Simulation summary

Calculations on HfCrNi6 in Pmm2 with r²SCAN yield a heat of formation of -0.18 eV atom⁻¹. Calculations on UPO in P4/nmm with HSE (remark: doubtful) yield a theoretical electronic band gap of 0.00 eV. With HSE, we obtain for orthorhombic Bi2Se3 in Pnma (+1.5% uniaxial strain along [010]) a theoretical minimum direct energy gap of 1.480 eV. When unstrained Bi2Se3 (rhombohedral, R-3m) is measured, the band gap is 0.3 eV (single crystal). Calculations on CsAuHgSe2 in Cmme with GGA-PBEsol yield a me* of 0.25 m0. Calculations on Ag2MnTeO6 in R3 with HSE yield a highest spin magnetic moment among all atomic sites of 2.986 μB and a median energy of optical transitions of 6.570 eV. With GFN1-xTB (tight binding), we obtain for NiCu6 in C2/m (-1.5% uniaxial strain along [010]) a mean atomic volume of 13.6 Å3/atom. Calculations on BaAg2AlS4 in I-42m with HSE yield a theoretical electronic band gap of 0.00 eV. With GGA-PBEsol, we obtain for magnesium pyroarsenate (Mg2As2O7) in P-1 a D_calc of 3.919 g/cc, a mean NN distance of 1.754 Å, a length of lattice vector a of 4.822 Å, a b-axis lattice constant of 5.425 Å, a c lattice constant of 10.70 Å and a mean distance between the arsenic site and the 4 closest atoms of 1.716 Å. Measurements on Mg2As2O7 (thortveitite type, C2/m) find a density of 3.982 g/cm³ (directly measured density). With GGA-PBEsol, we obtain for Mn2Ge in P63/mmc (-2% uniaxial strain along [0001]) an average Poisson strain of 0.176 %. Calculations on TiRhCoTl in I-4m2 with OFR2 yield a magnetization M of 0.00 Bohr magnetons per atom. With HSE, we obtain for MgCd5Te6 in C222 a mean atomic volume of 35.0 Å3/atom. With TPSSh, we obtain for Fe2P2N3Br3 in P1 (remark: doubtful) a theoretical minimum direct energy gap of 1.399 eV.